DFT results

HSE06 run on hexagonal AuAgCs₂Te₂ [No. 187] finished: calculated least direct gap = 0.24 eV, calculated band gap with spin-orbit coupling = 0.10 eV, calculated least direct gap with spin-orbit coupling = 0.10 eV
r2SCAN run on Hf2GeAs [P4/mmm] finished: volume = 19.8 Å³/atom
HSE06 run on orthorhombic MoCs₂Br₅Cl [No. 42] finished: calculated least direct gap = 1.32 eV
r2SCAN run on hexagonal Bi₂RuZr₃Sc₃ [No. 189] finished: quadrupole coupling size (Zr) = 16.6 MHz, highest NQR line (Zr) = 4.56 MHz, field gradient Vzz (Ru) = 10.4 ×10²¹ V/m², field gradient's asymmetry (Ru) = 0.00, quadrupole coupling size (Ru) = 115 MHz, highest NQR line (Ru) = 34.6 MHz
r2SCAN run on tetragonal Zn₃AgBa₂Ge₄ [No. 115] finished: absorption of a small sphere in water (400 to 700 nm) = 15 μm²/μm³, absorption of a small sphere in water (700 to 1350 nm) = 8.4 μm²/μm³
r2SCAN run on tetragonal Ce₂N₂Te [No. 139] finished: hole mass (in the ab plane) = 0.45 m_e, hole mass (along c) = 1.4 m_e
r2SCAN run on BaCuZn2F8 [P-1] finished: calculated least direct gap = 1.41 eV
r2SCAN run on Fe2SbAs3 [Pm] finished: electrons per atom (filled shells, As 4s) = 1.7, band centre from the Fermi level (filled shells, As 4s) = -11.01 eV, electrons per atom (filled shells, As 4p) = 3.5, band centre from the Fermi level (filled shells, As 4p) = -3.41 eV
r2SCAN run on orthorhombic Ga₆Zr₅Sc₅ [No. 38] finished: resistivity times mean free path along worst axis = 43.9 ×10⁻¹⁶ Ω m²
r²SCAN+rVV10 run on monoclinic C₁₃H₁₀N₂O₄ [No. 4] finished: mean Bader basin volume (C) = 10.2 Å³, mean Bader basin volume (H) = 5.8 Å³, mean Bader basin volume (O) = 15.9 Å³, mean Bader basin volume (N) = 10.2 Å³
r2SCAN run on cubic PdSc₂Ge [No. 225] finished: colour CIELAB (L*) = 67, colour CIELAB (a*) = 0.00, colour CIELAB (b*) = 2, colour CIELAB (C*) = 2
HSE06 run on triclinic C₁₀H₂₈N₃₂O₈ [No. 2] finished: calculated band gap = 3.45 eV
r²SCAN+rVV10 run on NiMn2Te6 [P-31m] finished: electrons per atom (filled shells, Ni 3d) = 8.8, band centre from the Fermi level (filled shells, Ni 3d) = -2.61 eV, electrons per atom (filled shells, Mn 3d) = 5.5, band centre from the Fermi level (filled shells, Mn 3d) = -3.40 eV, electrons per atom (filled shells, Te 5s) = 1.9, band centre from the Fermi level (filled shells, Te 5s) = -11.49 eV
r2SCAN run on tetragonal ZnMn₂Cr [No. 123] finished: mean Bader basin volume (Cr) = 13.8 Å³, mean Bader basin volume (Mn) = 13.8 Å³, mean Bader basin volume (Zn) = 15.2 Å³
r2SCAN run on orthorhombic Pd₂NiAs₂ [No. 72] (remark: metallic, and in good metals electrons carry most of the heat) finished: bulk over shear modulus = 2.60, longitudinal sound speed = 4.80 km/s, transverse sound speed = 2.42 km/s, mean sound speed = 2.71 km/s, Debye temperature = 325 K, minimum lattice thermal conductivity = 0.87 W/(m K)
r²SCAN+rVV10 shifted to the HSE06 gap run on monoclinic Al₂CaBr₈ [No. 12] finished: onset of direct absorption at 1 per μm = 5.45 eV, calculated onset above band gap = 0.22 eV, onset of direct absorption at 10 per μm = 6.21 eV, direct absorption at 589 nm = 0.00 per μm, efficiency of an ideal solar cell 0.5 μm thick by direct absorption = 0.0 %